Calculated properties

When actinium dihydride (AcH2) [Fm-3m, no. 225] is calculated with DFT (r2SCAN), the product of λ and the phonons' mean square energy in r2SCAN is 656 meV² and the logarithmic mean energy of the phonons that couple in r2SCAN is 17.1 meV.